With CHGNet 0.3.0 (machine-learned potential), we obtain for GeSiO4 (Pc) (+3% biaxial strain in the (001) plane, other dimensions held) a total energy per atom referenced to zero strain of 4.746 meV atom⁻¹ and an average in-plane stress (σxx + σyy)/2 (tensile > 0) of 1.490 GPa.